Computed values

DD-PBE0 predicts that interstitial O2 in low-density a-InGaZnO4 (5.24 g/cm³) (mean over sites beside voids) (remark: a learned potential made the glass; not checked against measurements, and a related check on crystals missed) has a transition level below conduction band (0/-2) of 0.84 eV, a transition level below conduction band (0/-1) of 0.80 eV and a transition level below conduction band (-1/-2) of 0.86 eV.